Calculated properties

Calculations on a Sb_N center in wurtzite aluminum nitride (charge -1, spin 1/2, about Cs symmetry, nucleus: Al with 4 N at 1.90 to 1.94 Å, 3.24 Å from the atom with the most spin) with PBEsol on HSE06 geometries (remark: the isotropic part lacks core polarization) yield an isotropic ²⁷Al hyperfine coupling a of 52.2 MHz and an axial ²⁷Al hyperfine coupling b (A∥ = a + 2b) of 0.78 MHz.